Hf₂NiGa (space group P4/mmm, #123); PBEsol+DMFT; maximum PM-phase persistent d-shell moment: 0.118 μB; maximum equal-time d-shell moment: 1.044 μB; effective mass enhancement: 1.117
RhPt₄Al₅ (space group P4/mmm, #123); PBEsol+DMFT; maximum PM-phase persistent d-shell moment: 0.096 μB; maximum equal-time d-shell moment: 1.101 μB; effective mass enhancement: 1.035
Fe₂IrZn (space group P4/mmm, #123); PBEsol+DMFT; maximum PM-phase persistent d-shell moment: 2.316 μB; maximum equal-time d-shell moment: 2.602 μB
ZnNi₂AuN (space group P4/mmm, #123); PBEsol+DMFT; maximum PM-phase persistent d-shell moment: 0.079 μB; maximum equal-time d-shell moment: 1.023 μB; effective mass enhancement: 1.370
B2 RuGa; PBEsol+DMFT; maximum PM-phase persistent d-shell moment: 0.162 μB; maximum equal-time d-shell moment: 1.469 μB; effective mass enhancement: 1.237
IrPdAl4 (space group C2/m); PBEsol+DMFT; maximum PM-phase persistent d-shell moment: 0.018 μB; maximum equal-time d-shell moment: 0.748 μB; effective mass enhancement: 1.005
Ni3Ga (space group Pm-3m); PBEsol+DMFT; maximum PM-phase persistent d-shell moment: 0.166 μB; maximum equal-time d-shell moment: 1.012 μB; effective mass enhancement: 1.717
NbPt₃ (space group P6₃/mmc, #194); PBEsol+DMFT; maximum PM-phase persistent d-shell moment: 0.123 μB; maximum equal-time d-shell moment: 1.710 μB; effective mass enhancement: 1.058
HfZrTiN₃ (space group P-3m1, #164); PBEsol+DMFT; maximum PM-phase persistent d-shell moment: 0.127 μB; maximum equal-time d-shell moment: 1.430 μB; effective mass enhancement: 1.105
CoAu2CuSn2 (space group Immm), -1.5% uniaxial strain along [100]; PBEsol+DMFT (remark: not the ground state); maximum PM-phase persistent d-shell moment: 0.557 μB; maximum equal-time d-shell moment: 1.475 μB; effective mass enhancement: 1.626
Sr₂AgCuO₄ (space group C2/m, #12); PBEsol+DMFT; maximum PM-phase persistent d-shell moment: 0.059 μB; maximum equal-time d-shell moment: 0.770 μB
Mn₂CoZn (space group P4mm, #99); PBEsol+DMFT; maximum PM-phase persistent d-shell moment: 3.507 μB; maximum equal-time d-shell moment: 3.652 μB
TaNbSi2C4 (space group P3m1), -3% biaxial strain in the (10-10) plane; PBEsol+DMFT; maximum PM-phase persistent d-shell moment: 0.084 μB; maximum equal-time d-shell moment: 1.630 μB; effective mass enhancement: 1.035
VPbO₂ (space group R-3m, #166), under uniaxial strain of +2% in the [11-20] direction; PBEsol+DMFT; maximum PM-phase persistent d-shell moment: 1.946 μB; maximum equal-time d-shell moment: 2.160 μB
Sr₂FeWO₆ (space group Fm-3m, #225); PBEsol+DMFT; maximum PM-phase persistent d-shell moment: 3.802 μB; maximum equal-time d-shell moment: 3.842 μB
ScMo₅ (space group C2/m, #12); PBEsol+DMFT; maximum PM-phase persistent d-shell moment: 0.077 μB; maximum equal-time d-shell moment: 1.768 μB; effective mass enhancement: 1.085
TaHfWMo (space group F-43m, #216); PBEsol+DMFT; maximum PM-phase persistent d-shell moment: 0.155 μB; maximum equal-time d-shell moment: 1.763 μB; effective mass enhancement: 1.047
L12 FeCu₃; PBEsol+DMFT (remark: not the ground state); maximum PM-phase persistent d-shell moment: 2.518 μB; maximum equal-time d-shell moment: 2.678 μB
Nb₂CSi (space group P6₃/mmc, #194); PBEsol+DMFT; maximum PM-phase persistent d-shell moment: 0.047 μB; maximum equal-time d-shell moment: 1.687 μB; effective mass enhancement: 1.057
TiIrBi (space group F-43m, #216); PBEsol+DMFT; maximum PM-phase persistent d-shell moment: 0.000 μB; maximum equal-time d-shell moment: 1.577 μB
ZrNiSi (space group P4/nmm, #129); PBEsol+DMFT; maximum PM-phase persistent d-shell moment: 0.107 μB; maximum equal-time d-shell moment: 1.000 μB; effective mass enhancement: 1.228
CaNiSn (space group P4/nmm, #129); PBEsol+DMFT; maximum PM-phase persistent d-shell moment: 0.091 μB; maximum equal-time d-shell moment: 0.947 μB; effective mass enhancement: 1.212
InCrO₂ (space group R-3m, #166), (11-20) plane strained biaxially by +0.5%; PBEsol+DMFT; maximum PM-phase persistent d-shell moment: 2.927 μB; maximum equal-time d-shell moment: 3.070 μB
Ti₂Pt₂S₃Se₅ (space group Pm, #6), under uniaxial strain of +2.25% in the [001] direction; PBEsol+DMFT; maximum PM-phase persistent d-shell moment: 0.057 μB; maximum equal-time d-shell moment: 1.455 μB
FeB₂ (space group P6/mmm, #191); PBEsol+DMFT; maximum PM-phase persistent d-shell moment: 0.413 μB; maximum equal-time d-shell moment: 1.696 μB; effective mass enhancement: 1.498
TaPd₂Zn (space group P4/mmm, #123); PBEsol+DMFT; maximum PM-phase persistent d-shell moment: 0.000 μB; maximum equal-time d-shell moment: 0.683 μB; effective mass enhancement: 1.009
ilmenite-type LiNbO₃ (space group R-3, #148), (11-20) plane strained biaxially by +2%; PBEsol+DMFT; maximum PM-phase persistent d-shell moment: 0.000 μB; maximum equal-time d-shell moment: 1.366 μB
V3Se2 (space group I4/mmm); PBEsol+DMFT; maximum PM-phase persistent d-shell moment: 0.247 μB; maximum equal-time d-shell moment: 1.900 μB; effective mass enhancement: 1.298
Rb₄NbO₄ (space group C2/m, #12); PBEsol+DMFT; maximum PM-phase persistent d-shell moment: 0.832 μB; maximum equal-time d-shell moment: 1.568 μB
FeAl (space group Imma), +2% biaxial strain in the (001) plane; PBEsol+DMFT; maximum PM-phase persistent d-shell moment: 1.319 μB; maximum equal-time d-shell moment: 2.073 μB; effective mass enhancement: 3.495
TaCo₂Ga (space group Fm-3m, #225), (001) plane strained biaxially by -1.2%; PBEsol+DMFT; maximum PM-phase persistent d-shell moment: 0.476 μB; maximum equal-time d-shell moment: 1.457 μB; effective mass enhancement: 1.845
Sr₂AgCuS₄ (space group C2/m, #12); PBEsol+DMFT; maximum PM-phase persistent d-shell moment: 0.010 μB; maximum equal-time d-shell moment: 0.410 μB